Task: estimate the BLYP result for Na2LaYSe4 (P2/m).
Answer: computed direct band gap 2.110 eV